## BP (space group F-43m) doped with C to 2.7×10²¹ cm⁻³ (6.25% substitution of B), without spin-orbit coupling, periodic arrangement of neutral dopant atoms, undoped bulk r2SCAN cell dimensions
TASK on r²SCAN geometries results
remark: not checked against measurements
ΔE_C on doping, lowest sublevel of the split edge: -0.262 eV
spectral weight of the lowest level of the split conduction band edge: 88 %
shift with doping of the next-to-lowest level of the split conduction band minimum (CBM): 0.646 eV
Bloch spectral weight of the next-to-lowest level of the split CB edge: 10 %

## Zn₂SnO₄ (P₄₁₂₂) with 6.25% of the Zn sites occupied by Sb (1.5×10²¹ cm⁻³), dopants: neutral and periodic, site neighbors: 4 O, lattice: undoped r2SCAN, site symmetry: 2, SOC: off
TASK on r²SCAN geometries results
remark: not checked against measurements
ΔE_C on doping, lowest sublevel of the split edge: -2.125 eV
spectral weight of the lowest level of the split conduction band edge: 28 %
shift with doping of the next-to-lowest level of the split conduction band minimum (CBM): 0.392 eV
Bloch spectral weight of the next-to-lowest level of the split CB edge: 69 %

## Ge-substituted InSb (F-43m, 3.12% Ge occupancy on the In site, 4.5×10²⁰ cm⁻³), neutral dopants in a periodic supercell, lattice constants fixed at the undoped r2SCAN+rVV10 values, without SOC
r2SCAN results
remark: not checked against measurements; the doped cell's gap is inverted
ΔE_C on doping, lowest sublevel of the split edge: -0.228 eV
spectral weight of the lowest level of the split conduction band edge: 78 %
shift with doping of the next-to-lowest level of the split conduction band minimum (CBM): 0.391 eV
Bloch spectral weight of the next-to-lowest level of the split CB edge: 18 %

## O-substituted SiGe (F-43m, 3.12% O occupancy on the Si site, 7.3×10²⁰ cm⁻³), chemically ordered alloy, ordered neutral dopants, lattice constants fixed at pristine r2SCAN values, dopant site symmetry 3m, SOC neglected
r2SCAN results
remark: not checked against measurements; another form is close in energy, and other methods may prefer it
ΔE_C on doping, lowest sublevel of the split edge: -0.240 eV
spectral weight of the lowest level of the split conduction band edge: 8 %
shift with doping of the next-to-lowest level of the split conduction band minimum (CBM): 0.103 eV
Bloch spectral weight of the next-to-lowest level of the split CB edge: 80 %

## BAs (F-43m) with S on 1.56% of the As sites (5.7×10²⁰ cm⁻³), periodic array of neutral dopants, at the undoped r2SCAN lattice, no spin-orbit coupling
LAK on r²SCAN geometries results
remark: not checked against measurements
ΔE_C on doping, lowest sublevel of the split edge: -0.080 eV
spectral weight of the lowest level of the split conduction band edge: 85 %
shift with doping of the next-to-lowest level of the split conduction band minimum (CBM): -0.032 eV
Bloch spectral weight of the next-to-lowest level of the split CB edge: 10 %

## 2H-WS2 (P63/mmc) with C on 2.08% of the S sites (7.7×10²⁰ cm⁻³), bulk layered crystal, periodic array of neutral dopants, at the undoped r2SCAN+rVV10 lattice, no spin-orbit coupling
LAK on r²SCAN+rVV10 geometries results
remark: not checked against measurements
ΔE_C on doping, lowest sublevel of the split edge: 0.029 eV
spectral weight of the lowest level of the split conduction band edge: 59 %
shift with doping of the next-to-lowest level of the split conduction band minimum (CBM): 0.089 eV
Bloch spectral weight of the next-to-lowest level of the split CB edge: 22 %
energy shift upon doping of the third-lowest level of the split conduction band minimum: 0.294 eV
spectral weight of the third-lowest level of the split bottom of the conduction band: 9 %

## beta-Ga₂O₃ (C2/m) containing 1.6×10²¹ rhenium atoms per cubic centimeter in place of 4.17% of its gallium atoms, r2SCAN cell dimensions of the dopant-free crystal, periodic neutral dopants on 6-coordinate sites with O ligands, local point group m, spin-orbit effects excluded
TASK on r²SCAN geometries results
remark: not checked against measurements; dopant states pin the Fermi level, so the carrier count is an estimate
doping-induced energy shift of the lowest sublevel of the split minority-spin conduction band minimum: 0.017 eV
minority-spin CB edge spectral weight in the lowest split component: 57 %
change in energy with doping of the next-to-lowest level split from the bottom of the conduction band, for minority spin: 0.204 eV
minority-spin spectral weight of the second-lowest level of the split conduction band edge: 41 %